First-principles data

- orthorhombic Y5Ir2In4 (Pbam): OFR2 density of states within about 0.4 eV of the Fermi level 0.554 states/eV per atom
- tetragonal ordered Hf0.5Ti1.5CN (P4/mmm): DFT (PBEsol) density of states within about 0.4 eV of the Fermi level 0.308 states/eV per atom
- Hf3Zr2Se7Te3 (P3m1), S substituting for Se (site 6 of 7), 1 in 21: MS-B86bl density of states within about 0.4 eV of the Fermi level 0.217 states/eV per atom
- orthorhombic Mg2FeO4 (Fddd), neutral Mg vacancy, supercell size: 28 atoms: DFT (r2SCAN) density of states within about 0.4 eV of the Fermi level 0.231 states/eV per atom, spin polarisation near the Fermi level 99.87 %, net spin moment of the cell 14 μB, largest spin moment on one atom 3.172 μB
- trigonal Sc3Sb2S (P-3m1), neutral S vacancy, supercell size: 24 atoms: DFT (r2SCAN) density of states within about 0.4 eV of the Fermi level 0.390 states/eV per atom
- Hf3ZrTaS10 (P3m1), Nb substituting for Hf (site 2 of 3), 1 in 9: rVV10 density of states within about 0.4 eV of the Fermi level 0.308 states/eV per atom
- ZrNb2MoS8 (P3m1): mBEEF (remark: doubtful: a missing or small moment may come from starting with too little spin, or none) density of states within about 0.4 eV of the Fermi level 0.311 states/eV per atom, spin polarisation near the Fermi level -16.36 %, largest spin moment on one atom 0.633 μB
- A15 Nb3Si (Pm-3n), Pt replacing Nb, on 1 of 24 sublattice sites: DFT (r2SCAN) density of states within about 0.4 eV of the Fermi level 0.828 states/eV per atom